Calculated properties

Task: estimate the PBEsol on HSE06 geometries result for the As<sub>Si</sub>-v<sub>Si</sub> associate in c-silicon (charge 0, spin 1/2, about Cs symmetry, nucleus: Si with 4 Si at 2.35 to 2.36 Å, 3.83 Å from the atom with the most spin, mean of 2 alike).
Answer: net unpaired spin inside the atomic Voronoi polyhedron 0.035 electrons

Q: What does DD-PBE0 on HSE06 geometries give for the Ge<sub>Si</sub>-v<sub>N</sub> associate in β-silicon nitride (No. 176) (charge 0, spin 1/2, on the N site with 3 Si at a mean 1.73 Å, about Cs symmetry, nucleus: Si with 3 N at 1.71 to 1.73 Å, 3.25 Å from the atom with the most spin)?
A: The net unpaired spin inside the atomic Voronoi polyhedron is 0.236 electrons.